Computed values

DFT-r2SCAN gives AsI2RbSr2 (space group #187) a crystal density of 4.09 g/cc, a decomposition energy (negative if stable) of 163 meV atom⁻¹ and a cohesive energy of the solid of 3.17 eV atom⁻¹.
DFT-r2SCAN gives Pt2Al3Si (space group P4/nmm) an average volume per atom of 16.8 Å3/atom.
r²SCAN+rVV10 predicts that ZnGeSb2 (space group Pmma) has a theoretical band gap E_g of 0.00 eV.
r²SCAN+rVV10 gives F5LaSn (space group #11) (no spin) an average volume per atom of 16.8 Å3/atom.
r²SCAN+rVV10 predicts that Ba2Mn2BeAs2Te2 (space group P-4m2) has an E_form of -1.05 eV atom⁻¹.
vdW-DF3-opt2 predicts that CrNb2S6Ta9 (space group #28) has an average volume per atom of 17.0 Å3/atom.
r²SCAN+DMFT at 600 K, paramagnetic gives VO (space group C2/m) a largest single-axis instantaneous local moment from dynamical mean-field theory of 2.17 μB, a largest dynamically screened local magnetic moment along a single axis in the paramagnetic phase (DMFT) of 1.50 μB and a DMFT spectral gap in the paramagnetic state of 0.0 eV.
DFT-HSE06 gives Ni4VO4(BO3) (space group P2/m) a max. atomic moment of 1.72 μB, a magnetization of 0.00 T and an energy of the lowest non-ferromagnetic order relative to the ferromagnetic state of -42 meV per magnetic atom.
DFT-r2SCAN gives Fe3K (space group #166) a crystal density of 3.50 g/cc, a decomposition energy (negative if stable) of 796 meV atom⁻¹, a cohesive energy of the solid of 2.92 eV atom⁻¹ and a density of states at the Fermi energy of 0.68 per eV per atom.
DFT-r2SCAN predicts that Li4O3 (space group #12) has a theoretical band gap E_g of 3.38 eV.
r²SCAN+rVV10 predicts that MgSb2Sn2 (space group #36) has a magnetic moment of 0.00 μB/atom.
G0W0@HSE06 gives BiF6KTl (space group #47) a lowest direct HSE06+G0W0 bandgap of 5.27 eV and a smallest vertical gap relative to the band gap E_g, both from HSE06-based G₀W₀ of 0.47 eV.
r²SCAN+rVV10 gives HfLa2O4 (space group #156) a crystal density of 7.17 g/cc, a decomposition energy (negative if stable) of 74 meV atom⁻¹, a cohesive energy of the solid of 7.25 eV atom⁻¹ and a density of states at the Fermi energy of 0.11 per eV per atom.
DFT-r2SCAN predicts that BaP2Ti (space group #122) has an average volume per atom of 27.8 Å3/atom.
DFT-r2SCAN gives CdSe2Zn (space group #122) an average volume per atom of 25.6 Å3/atom.
DFT-r2SCAN predicts that N3TaZr (space group #73) has a crystal density of 8.49 g/cc, a decomposition energy (negative if stable) of -20 meV atom⁻¹ and a cohesive energy of the solid of 7.14 eV atom⁻¹.
r²SCAN+U predicts that rutile-type iron difluoride has a shear modulus of 34 GPa and a Young's modulus of elasticity of 93 GPa.
r²SCAN+rVV10 predicts that Ni3TiTe5 (space group P63/mmc) has an average volume per atom of 23.4 Å3/atom.
DFT-r2SCAN predicts that Nd2O3 (space group I4/mmm) (remark: 4f moments left out) has a magnetic moment of 0.00 μB/atom.
r²SCAN+U gives IrNi2O5 (space group #2) an E_form of -0.99 eV atom⁻¹.
r²SCAN+D4 gives Fe3S3SeV (space group #9) a crystal density of 5.32 g/cc and a decomposition energy (negative if stable) of 65 meV atom⁻¹.
DFT-r2SCAN gives Ge2La3Ni (space group #62) a max. atomic moment of 0.11 μB, a magnetization of 0.07 T, an abs(P(E_F)) of 51 % and an energy of the lowest non-ferromagnetic order relative to the ferromagnetic state of 15 meV per magnetic atom.
r²SCAN with spin-orbit coupling, self-consistent predicts that Fe4Os (space group I4/mmm) has a MCA constant K from self-consistent r2SCAN calculations of -8.92 MJ/m³ and a self-consistent r2SCAN magnetic anisotropy energy per magnetic atom of -0.851 meV.
DFT-PBEsol predicts that the Nb3Se6Te2TiV(0001) surface (space group #194) has a work function Φ of 3.64 eV.